compound; system; functional; remark; result
(101)-oriented alpha-cristobalite SiO2 with 4.9 Q3 Si-OH surface sites per nm²; "band of the bend of OH bonded to Hf and Si (the lower in wavenumber of 2 such; one mode per cell) at the reacting site before the step Hf-O-H* + SiCl4 → Hf-O-SiCl3* + HCl (earlier: HfCl4 binds at O-H and loses Cl as HCl, then H2O replaces the grafted group's Cl with OH, releasing HCl (three times)), 1.6 nm² surface cell"; PBEsol; "not checked against measurements; less sure, as it couples to atoms that were held; rough, from few k-points"; infrared intensity (per cell, summed over both in-plane directions) 110 km/mol
clean Si(111)-2×2 with adatoms; band of the Si-H stretch of SiH bonded to four Si (one mode per cell) at the reacting site after the step BH3(g) → BH2* + H* (at an adatom and the nearest rest atom (bare Si and bare Si)), 1.5 nm² cell; rev-vdW-DF2; "not checked against measurements; the product may have lower forms"; infrared intensity (per cell, field normal to the surface) 58 km/mol